Computed values

amorphous In-Ga-Zn oxide (In:Ga:Zn = 2:2:1), O atom (bonded to 2 In and 1 Ga at 1.83 to 2.13 Å), defect-free, quenched sample 4; r2SCAN with semicore states (remark: such values missed their lab check; a learned potential made the glass); electric quadrupole coupling constant C_Q of the O-17 nucleus 5.85 MHz
amorphous HfO2, one Kr atom, at one cell's lowest site, centred 0.35 Å from the nearest atom of the undisturbed glass, closest contact Kr to O 2.79 Å, at rest; r2SCAN+rVV10 (remark: a learned potential made the glass; bonds of the glass change); Bader atomic charge Q(Kr) 0.01 e; displacement of the most displaced atom of the amorphous host 3.40 Å; ΔE_strain of the amorphous host 2.08 eV; host distortion energy retained after the gas is removed 1.64 eV
zinc-blende BP, H at an interstitial site, charge state -1, free-carrier scattering neglected, defect concentration 1 × 10²⁰ cm⁻³, T = 300 K, RTA; PBEsol (partly with r2SCAN force constants) + T-matrix and Boltzmann transport (remark: the same calculation in r2SCAN missed its lab check on dopants that give free carriers; from a small supercell, whose images affect the defect strongly); ν at 50% cumulative κ_L 4.0 THz; MFP at the 50% point of the phonon thermal conductivity accumulation function 970 nm
TiAlN2 (I41/amd), interstitial W, an ordered alloy; optB86b-vdW on r2SCAN geometries (remark: not checked against measurements; it pushes an atom of Al off its site); solution energy of W relative to bulk W 10.02 eV
hydrogenated amorphous silicon carbonitride (SiCN:H) with 21% H (modelled as Si46N32C26H28), reaction Si-H + HF → Si-F + H2 of one molecule with one Si-H bond, at one 1.49 Å bond picked for a low transition state, with the attacked Si bonded to 1 H, 1 N and 2 C, and the leaving H to 1 Si; r2SCAN on r2SCAN+rVV10 geometries (remark: the same calculation in r2SCAN+rVV10 missed its lab check on reaction energies; the glass is a bond-switching model; other bonds change too; this glass's gap and easiest reactions may be those of defects); reaction energy ΔE (from the isolated molecule and bare glass, byproduct released as gas, negative if favorable) -1.60 eV
gas-phase reaction Ru(EtCp)(dmpd) + Si(OH)4 → Ru(OSi(OH)3)(dmpd) + EtCpH, second reactant: a molecular model of a silanol, in a model with no Si-H; surface modeled: silica; EtCpH: 1-ethylcyclopentadiene, dmpd: 2,4-dimethylpentadienyl; ωB97X-D3(BJ) (remark: the new group bends back onto the metal, which a surface may not allow); new Ru–O bond length in the first product 2.03 Å; Ru–O Mayer bond order in the first product (new bond) 0.53; net atomic charge of Ru in the first product by Hirshfeld partitioning 0.41 e
gas-phase dissociative ionization e⁻ + CHCl=CHCl → CHClCH⁺ (rearranged) + Cl + 2 e⁻, parent molecule: (Z)-1,2-dichloroethylene; B2GP-PLYP-D3(BJ)//ωB97X-D3(BJ) (remark: this method's mean absolute error is over its lab check's limit); thermochemical threshold E_th(0 K) 11.90 eV
Si-terminated NbSi2(10-12) with one Nb atom 0.7 Å below the surface replaced by Pt; BEEF-vdW on rescaled rev-vdW-DF2 geometries (remark: the same calculation in rev-vdW-DF2 missed its lab check on pure metals); E_sub (Pt replacing Nb, solid Pt and Nb as references) -0.02 eV; E_segr from a like site at 4.1 Å depth to this site (negative if exothermic) -1.57 eV
[Ca(NO3)(H2O)6]⁺ in aqueous solution, distorted dodecahedral, singlet, ligand bound by 2 O; ligand, in any protonation state: nitrate; ωB97M-V/SMD//B3LYP-D4 with no outer waters; IAO net charge q(Ca) 1.75 e; partial charge of the coordinated NO3 group in the intrinsic atomic orbital basis -0.93 e; mean IAO charge of the aqua ligands 0.03 e; net atomic charge of the most positive H from IAO population analysis 0.427 e
gas-phase ion-pair formation e⁻ + GaMe2(NSi2H6) → GaMe(NSi2H6)⁺ + CH3⁻ + e⁻; B2GP-PLYP-D3(BJ)//ωB97X-D3(BJ) (remark: not checked against measurements); thermochemical threshold E_th(0 K) 9.43 eV
bixbyite In2O3 (#206), H at an interstitial site, charge +1, C1 symmetry, local vibrational mode: the 3rd highest of 4, a bend or wag of H across its bond to O; HSE06 at r2SCAN's lattice; mode frequency (harmonic) 911 1/cm
CH3NCH2 adsorbed on Mo(111); rev-vdW-DF2; vibrational zero-point energy change accompanying adsorption 0 eV; Bader net charge Q_ads -0.84 e; change in work function due to adsorption of one adsorbate per 1.2 nm² -0.33 eV; highest adsorbate normal-mode frequency (harmonic approximation) 2996 1/cm
SiH2 on low-cristobalite SiO2(101) with OSiMe3 and OH densities of 2.4 and 2.4 per nm², respectively, adsorbed as the whole molecule, 0.61 per square nanometre; HSE06-D3//r2SCAN+rVV10 (remark: not checked against measurements; distant slab atoms move, so it may depend on the cell's size; one of several forms of this termination; at best metastable, as a reacted form is lower in r2SCAN+rVV10); binding energy to the surface (negative if bound) -1.21 eV
the gas-phase reaction TaO(OEt)3 → TaO(OEt)2 + OEt; a collision-limit estimate on ωB97M-V//PBE0-D3(BJ) (remark: not checked against measurements); upper limit of log10 k∞ (k∞ in s⁻¹) at 200 °C -32.1; upper limit of log10 k∞ (k∞ in s⁻¹) at 300 °C -23.0; upper limit of log10 k∞ (k∞ in s⁻¹) at 400 °C -16.6
reaction of HF with Si(OSiH3)F2–OSiH3 (model compound for SiO2) that cleaves the Si–O linkage in aqueous solution, associative attack at 1 molar etchant, with 3 more water molecules included explicitly; DLPNO-CCSD(T)/CBS//B3LYP-D4 plus ωB97M-V/SMD solvation (remark: this method missed its lab check); Gibbs free energy of activation ΔG‡ at 25 °C for the greatest climb from the reactants or any previously reached minimum 53.0 kJ/mol; log₁₀(k_TST/s⁻¹) per bond (25 °C, [etchant] = 1 M) 3.5
isolated system of one neutral calcium atom and one neutral lead atom, lowest electronic state found, head-on collision, vs. center-of-mass energy; scalar-relativistic MP2 (remark: not checked against measurements; lacks spin-orbit coupling, which matters here); closest-approach distance at 1 eV 2.341 Å; closest-approach distance at 3 eV 2.152 Å; closest-approach distance at 10 eV 1.814 Å; closest-approach distance at 30 eV 1.501 Å; closest-approach distance at 100 eV 1.171 Å
a-ZrO2/a-Al2O3 heterojunction, int. 2; DFT-HSE06 (remark: one small model of the interface; this method missed its lab check); valence band discontinuity, E_v of amorphous ZrO2 minus E_v of amorphous Al2O3 -0.40 eV; ΔE_C = E_C(a-Al2O3) − E_C(a-ZrO2) 0.77 eV
amorphous Ga-Zn mixed oxide with a molar Ga-to-Zn ratio of 1:1, H atom (neighbours Ga at 1.73 Å (which has 3 O), Zn at 1.84 Å (3 O); nearest O at 2.63 and 2.65 Å) at an O vacancy holding one H (charge 0; as H on metal; the missing O was bonded to 2 Ga and 2 Zn; nearest metals Ga at 1.6 Å, Ga at 1.7 Å, Zn at 2.1 Å, Zn at 2.4 Å and Zn at 2.9 Å); DFT-r2SCAN (remark: a learned potential made the glass; this form is never the stable one in HSE06); s-projected atomic spin population (PAW sphere) 0.067 electrons
amorphous In-Zn mixed oxide with a molar In-to-Zn ratio of 1:3, O atom (of a hydroxyl; neighbours Zn at 2.16 Å (which has 4 O), In at 2.25 Å (5 O), Zn at 2.26 Å (5 O); H at 0.974 Å; 0.97 Å from the defect) at interstitial H (charge +1; as a hydroxyl; nearest metals Zn at 2.2 Å, Zn at 2.3 Å, In at 2.7 Å, In at 2.8 Å and Zn at 2.9 Å); DFT-r2SCAN (remark: not checked against measurements; a learned potential made the glass; without the cell's charged background, about 0.2 eV higher per unit of positive charge; with the core hole its sign may differ); initial-state O 1s binding energy relative to the average for oxygen in the defect-free film 0.90 eV; initial-state oxygen 1s core-electron binding energy minus that of the same atom without the defect 1.11 eV
clean Si(001)-2×1, reaction BH3(g) → BH2* + H* (dissociative adsorption; BH2 goes to the Sb atom and H to the Si atom) at the two atoms of one dimer (bare Si and bare Sb), 2.36 nm² cell; rev-vdW-DF2//r2SCAN+rVV10 (remark: not checked against measurements; the adsorbed state is at another site); adsorption energy before reaction (negative if bound) -1.99 eV
amorphous InGaZnO4 of low density (4.75 g/cm³), O atom (bonded to 2 In and 1 Zn; 2.98 Å from the defect) at an O vacancy (charge +2; the missing O was bonded to 1 In and 2 Ga; nearest metals Ga at 1.9 Å, Ga at 2.0 Å, In at 2.4 Å, Ga at 3.3 Å and Ga at 3.5 Å); HSE06 on r2SCAN geometries (remark: such values missed their lab check; a learned potential made the glass); electric quadrupole coupling constant C_Q of the O-17 nucleus 6.49 MHz
an O vacancy near the interface of Al2O3 on 4H-SiC(0001), 3.1 Å into the amorphous Al2O3 from interface 2, the C face, (000-1), of 4H-SiC against Al2O3, at a site bonded to 3 Al, Fermi level at the VBM of 4H-SiC, against O2 molecules; DFT-r2SCAN (remark: one site in one model; a lower structure may be missing; not checked against measurements); E_form(q = +2) 4.04 eV
EtOH adsorbed on hydroxylated bixbyite Y2O3(111), with 3.1 bridging OH per nm², coverage 0.52 per nm², reacted: split into C2H5O (on Y) and H (on O), 1 O-H bond opened; HSE06-D3//r2SCAN+rVV10 (remark: not checked against measurements; other products may be lower); energy of reactive adsorption from the gas phase, negative for exothermic adsorption -1.59 eV
free-standing (011) slab of polar orthorhombic (Pca21) ZrO2 with 8 cation layers, polarization along c, 1 F⁻ adsorbed on the positive surface and 1 H⁺ on the negative surface per 38 Å² cell; r2SCAN+rVV10 (remark: not checked against measurements); mean cation–O bond length for 2-coordinate O on the negatively polarized surface 2.07 Å; average Bader charge of 2-fold cation-coordinated oxygen at the negatively polarized surface -1.31 e; mean cation–O bond length for 3-coordinate O on the negatively polarized surface 2.13 Å; average Bader charge of 3-fold cation-coordinated oxygen at the negatively polarized surface -1.32 e; mean metal–OH distance for OH bonded to 2 metal atoms at the negative polar face 2.22 Å; mean Bader charge on OH bonded to 2 cations at the negative polar face -0.72 e
Rh(111) slab with adsorbed Al(acac)(CH3)2, acac: acetylacetonate; rev-vdW-DF2 (remark: a bond is so stretched that an adsorbate may be little more than its pieces; some starts fell apart, so it may be short-lived); shortest interfacial Al–Rh bond, adsorbate Al to surface Rh 2.59 Å; shortest interfacial C–Rh bond, adsorbate C to surface Rh 2.14 Å; shortest interfacial H–Rh bond, adsorbate H to surface Rh 1.82 Å; shortest interfacial O–Rh bond, adsorbate O to surface Rh 2.17 Å; Al–C bond length in the adsorbate 1.96 Å; C–H bond length in the adsorbate 1.18 Å
one tin atom on an unsupported 1T-phase SnS2 monolayer with one sulfur vacancy on the upper side, adsorbed from above, 47-atom sheet supercell; HSE06+rVV10 on r2SCAN+rVV10 geometries; ε_HOMO relative to E_vac on the atom's side -6.06 eV; lowest unoccupied level relative to vacuum on the atom side -4.76 eV
dissociative electron attachment to gas-phase GeH2F yielding H⁻ and GeHF; r2SCAN-D4//ωB97X-D3(BJ) (remark: not checked against measurements); thermochemical threshold E_th(0 K) 1.31 eV
solid W(C5H4tBu)2H2, hypothetical molecular crystal, P-1, primitive cell containing 2 f.u., structure prototype: the Mo analog; r2SCAN+rVV10//rev-vdW-DF2 (remark: the same calculation in rev-vdW-DF2 missed its lab check on differences between like compounds); sublimation energy excluding zero-point and thermal contributions 126.2 kJ/mol; ΔH_sub(298 K) estimated as ΔE_static − 2RT 121.2 kJ/mol
the gas-phase dissociative electron attachment e⁻ + WMe → W + CH3⁻; ωB97M-V//ωB97X-D3(BJ) (remark: not checked against measurements; a ground state's spin is unsure); thermochemical threshold E_th(0 K) 2.65 eV
In0.25Ga0.75N(0001) with H background coverage around the reaction site, reaction NH3(g) + CH3* → NH2* + CH4(g) (exchange with a surface group; the molecule's H atom bonds to the surface group's C atom, and the rest of the molecule stays on the surface) at a surface Ga atom, H adatoms at 0.75 per surface atom, one of them on an adjacent Ga, 1.11 nm² cell; r2SCAN+rVV10 (remark: one random arrangement of the alloy); ZPE contribution to the surface reaction barrier E_a, referenced to the adsorbed reactant -0.17 eV; ZPE correction to the transition state energy, referenced to the separated reactants -0.03 eV; ZPE(adsorbed state before reaction) − ZPE(separated reactants) 0.14 eV; ΔE_ZPE of the overall reaction, from separated reactants to separated products 0.00 eV
Pt(111) with adsorbed CH3; RPBE//rev-vdW-DF2 (remark: the same calculation in rev-vdW-DF2 missed its lab check on binding energies); adsorption Gibbs free energy ΔG_ads(T, p) at T = 200 °C and p = 10 Pa, harmonic approximation -0.55 eV; adsorption Gibbs free energy ΔG_ads(T, p) at T = 300 °C and p = 10 Pa, harmonic approximation -0.33 eV; adsorption Gibbs free energy ΔG_ads(T, p) at T = 400 °C and p = 10 Pa, harmonic approximation -0.10 eV
amorphous Zr2Al2O7, reaction Al-O + H2O → Al-OH + H-O of one molecule with one Al-O bond, at one 1.81 Å bond picked as typical, with the attacked Al bonded to 5 O, and the leaving O to 1 Al and 2 Zr at angles of 112° and 133° to the bond; transition-state theory on r2SCAN+rVV10 (remark: not checked against measurements; a learned potential made the glass; other bonds change too; may be several orders of magnitude too high; the search is unsure in glasses with a metal; includes the molecule's move from another atom, where it may react more easily; rough, as the saddle's unstable mode wasn't resolved; the attacked bond doesn't fully break; a higher saddle may lie on the way; no tunnelling or back reaction); lg k at 25 °C (rate constant k in s⁻¹, reactant molecule already beside the bond) 6.3